H2O2 on a (2×2)-O overlayer at fcc hollows on Ir(111), θ_O = 1/4 ML (undissociated, 0.98 molecules/nm²) was studied in r2SCAN+rVV10 (remark: at best metastable, as a reacted form is lower in r2SCAN+rVV10), where its adsorption-induced deformation energy of the surface equals 0.06 eV, its E(adsorbate in adsorbed geometry) − E(relaxed free adsorbate) equals 0.02 eV, its interaction energy of the deformed adsorbate and surface equals -1.09 eV, its non-local van der Waals contribution to the adsorption energy equals -0.24 eV, its change in zero-point energy upon adsorption equals 0.06 eV and its top harmonic vibrational wavenumber of the adsorbate equals 3597 cm-1.
the reaction Ta(CH3O)5(g) + Si2Cl6(g) → TaSi2(s) + 5 CO(g) + 9/2 H2(g) + 6 HCl(g) was studied in ωB97M-V with measured sublimation enthalpies and rev-vdW-DF2's formation energy of the solid (remark: this method missed its lab check), where its ΔH_rxn(298 K) equals 11.72 eV.
Within RPBE + Boltzmann transport, FeB-type titanium monosilicide (remark: the same calculation in r2SCAN missed its lab check) is found to have a phonon-limited electrical resistivity along a at 295 K of 22.6 μΩ-cm, a phonon-limited electrical resistivity along b at 295 K of 22.4 μΩ-cm, a c-axis phonon-limited resistivity at 295 K of 21.9 μΩ-cm and an orientationally averaged phonon-limited resistivity at 295 K of 22.3 μΩ-cm.
a Ga DB backed by three N atoms near the interface of SiO2 with the polar faces of Al0.25Ga0.75N (0.6 Å into the Al0.25Ga0.75N from interface 1, the metal face, (0001), of Al0.25Ga0.75N against SiO2, total charge 0, reaction: Ga• + H2O → Ga-OH + H) was studied in HSE06 hybrid DFT (remark: one path at one site in one model; the released atom ends up bonded, not free; an end point may not be fully relaxed; may include a change elsewhere in the stack; the end is hardly a minimum; more than one step, with one saddle converged; the products have a lower arrangement; not checked against measurements), where its reverse barrier equals 0.03 eV.
Within r2SCAN+rVV10, the removal of one surface atom as H2O(g) on (0001) surface of α-Al2O3 with 10.2 HBr per nm² adsorbed on the clean surface (cell area 1.37 nm²) (remark: not checked against measurements; a rebuilt layer, which a real surface needn't reach; an upper bound) is found to have an energy cost of removal at the easiest site found, with any ligands abstracted from the surface of 0.90 eV.
The cell's unreacted O-H bonds (4, held in place) around the step O-HfCl3* + H2O → O-HfCl2(OH)* + HCl (earlier: HfCl4 binds at O-H and loses Cl as HCl) on α-cristobalite SiO2(101) surface with 4.9 single silanol groups per nm² (simulation cell of 1.6 nm²) was studied in PBEsol Born charges (remark: not checked against measurements; rough, from few k-points), where its sum of the infrared intensities of their stretching vibrations before the step, for light polarized along the surface normal equals 159 km/mol.
Within B2GP-PLYP-D3(BJ)//ωB97X-D3(BJ), gaseous AlCl2(SMe) (name: dichloro(methanethiolato)aluminium) (remark: not checked against measurements) is found to have a vertical IE of 9.73 eV, an adiabatic IE of 9.29 eV, an EA_ad of 1.03 eV and a VDE (anion) of 2.20 eV.
Within HSE06-D3//r2SCAN+rVV10, SiCl4/β-Si3N4(10-10) with 4.5 NH2 and 4.5 NH per nm² (undissociated, 0.76 molecules/nm²) (remark: not checked against measurements) is found to have an E_ad (negative values indicate attraction to the surface) of -1.04 eV.
Within ωB97M-V/SMD//B3LYP-D4, the third transition state in the aqueous cleavage of the Si-N bond of Si(CH3)(OH)2-NHSiH3 (a cluster model of SiCN) by F⁻ (3 further explicit waters, etchant at 1 mol/L, associative path; at this point: Si-N breaks and H transfer) is found to have a Wiberg bond index of the Si–N bond to the leaving group of 0.21, a partial charge on the central Si from IAO population analysis of 1.83 e and a leaving N atom charge (IAO) of -0.98 e.
Within RPBE on rescaled PBEsol geometries, the (335) surface of Rh (space group Fm-3m) (unreconstructed, vicinal to (111)) (remark: not checked against measurements) is found to have a surface energy of 2.05 J m-2.
Within r2SCAN+rVV10, a single Cu adatom at an A-type step on Cu(111) with Mg in every other edge site (remark: this method missed its lab check on barriers; the adatom is metastable, as it's lower once it enters or rearranges the surface; the added element's arrangement is assumed) is found to have a hopping activation energy on the upper side of the step, on the terrace of 0.073 eV, a step-edge diffusion barrier (hopping along the step's foot) of 0.413 eV, an E_a for step descent by hopping (initial state at the upper step edge) of 0.702 eV, a ΔE_ES for the hopping mechanism, E_TS(descent) − E_TS(terrace) of 0.454 eV, an E_ex for descent of the step (from the upper edge) of 0.300 eV and an ES barrier for descent by exchange, E_saddle(step) − E_saddle(terrace) of 0.052 eV.
A Zn atom (bonded to 4 O at 1.93 to 2.05 Å) (the lower in coupling of 2 such) in In-Ga-Zn oxide (amorphous, 1:3:2 metal atomic ratio) (non-defective cell, melt-quench realization 2) was studied in r2SCAN with semicore states (remark: such values missed their lab check; a learned potential made the glass), where its ⁶⁷Zn NMR quadrupolar coupling parameter C_Q equals -20.8 MHz.
The ligand transfer O* + CCl4 → O-CCl3* + Cl*, which hands Cl to a top Ga atom (originally bonded to 3 O) on bare β-Ga2O3(010) (1.37 nm² cell) was studied in RPBE//r2SCAN+rVV10 (remark: not checked against measurements; the surface is metastable, as it has a lower form), where its E_ads before reaction (negative = bound) equals 0.27 eV and its E(product) − E(separated reactants) equals -2.12 eV.
The reaction O-H* + Ru(EtCp)(dmpd) → O-Ru(EtCp)* + Hdmpd (Ru(EtCp)(dmpd) = (2,4-dimethylpentadienyl)(ethylcyclopentadienyl)ruthenium) on amorphous HfO2 with 6.7 OH per nm² (1.19 nm² cell) was studied in optB88-vdW//r2SCAN+rVV10 (remark: r2SCAN+rVV10 missed its lab check on barriers; one patch of a glass that a learned potential made), where its activation barrier from the adsorbed state equals 1.20 eV and its E_TS − E(separated reactants) equals -0.30 eV.
The reaction Ga* + 3 F* + 2 SiI4(g) → Ga vacancy + GaFI2(g) + 2 SiFI3(g) at a top Ga atom (originally bonded to 5 F) on GaF3(01-12) at its fivefold site (2.01 nm² cell) was studied in HSE06-D3(BJ)//r2SCAN+rVV10 (remark: r2SCAN+rVV10 missed its lab check on which materials etch), where its overall reaction energy per atom removed equals 2.09 eV.
the Zr(OH)2 + F⁻ channel of DEA to gaseous ZrF(OH)2 was studied in ωB97M-V//ωB97X-D3(BJ) (remark: not checked against measurements; a ground state's spin is unsure), where its thermochemical threshold at 0 K equals 3.67 eV.